Compound, Symmetry, Functional, Result
KSb3O4Cl2, Amm2, r²SCAN, average Bader volume per K atom 17.5 Å^3; average Bader volume per Sb atom 18.6 Å^3; average Bader volume per O atom 13.4 Å^3; average Bader volume per Cl atom 28.7 Å^3
Ca-In-Sn compound CaInSn2, P4/mmm, r²SCAN, volume 26 Å^3/atom